r2SCAN on r2SCAN+rVV10 geometries gives an Al atom (bonded to 3 C, and to O of the surface) of intact adsorbed AlEt3 on hydroxylated monoclinic ZrO$_2$($\bar{1}$11) surface (4.5 bridging OH/nm²) (coverage 0.75 per nm²) (remark: a bond of the surface opens) a Bader atomic charge q(Al) in the electronic ground state of 2.32 e, a Bader atomic charge q(Al) in the core-hole final state, hole charge counted of 2.41 e and a Bader electron gain ΔN of the adsorbate in response to core ionization (overestimates the transferred charge) of 0.20.

DFT-r2SCAN predicts that a pair made of a sulfur-for-nitrogen substitution and a sulfur-for-nitrogen substitution in AlN (charge 0, atom: Al with 2 N at 1.86 to 1.87 Å, 2 S at 2.22 to 2.42 Å and 2 Al at 2.45 to 2.63 Å, 2.2 Å from the defect) has a ground-state q$_{Bader}$(Al) of 1.21 e and a change in Al Bader charge relative to the perfect crystal of -1.19 e.

r2SCAN on r2SCAN+rVV10 geometries predicts that an Al atom (in C4H10AlO; bonded to O and C, and to 2 N and 2 Ti of the surface) of the adsorbed product of the step AlMe2(OiPr) → AlMe(OiPr)* + Me* on bare TiN(100) (coverage 0.86 per nm²) (remark: the program warned about the relaxation's electronic state; the product may have lower forms) has a Bader atomic charge q(Al) in the electronic ground state of 2.33 e, a Bader atomic charge q(Al) in the core-hole final state, hole charge counted of 2.37 e and a Bader electron gain ΔN of the adsorbate in response to core ionization (overestimates the transferred charge) of 0.76.

r2SCAN on r2SCAN+rVV10 geometries gives a surface Al atom (bonded to 3 O and Cl, and to N of the adsorbate; 1.9 Å below the adsorbate-free surface's top heavy atom) beside the adsorbed product of the step O-H* + SiH2(NEt2)2 → O-SiH2(NEt2)* + HNEt2 on α-Al$_2$O$_3$(0001) chlorinated to 5.1 terminal Cl and 5.1 bridging OH per nm² (coverage 0.73 per nm²) (remark: the product may have lower forms) a Bader atomic charge q(Al) in the electronic ground state of 2.47 e and a Bader atomic charge q(Al) in the core-hole final state, hole charge counted of 2.79 e.

DFT-r2SCAN gives aluminum interstitial migration in orthorhombic IrSi (space group Pnma) (axes b < a < c) a net atomic charge of Al from Bader analysis, lowest-energy state of 2.36 e, a magnetic moment of Al in the lowest-energy state of 0 Bohr magnetons, a defect-induced volume change upon relaxation, lowest-energy state of 16.0 Å^3, a shortest Al-Si distance in the lowest-energy state of 2.32 Å and a shortest Al-Ir distance in the lowest-energy state of 2.45 Å.